DFT results

Compound & Case & Functional & DOS near E$_{F}$ (about ±0.4 eV) [states/eV per atom] \\
\hline
B2 cobalt aluminide & rhodium substitutional on cobalt, 1 out of 16 & MN15-L & 0.418 \\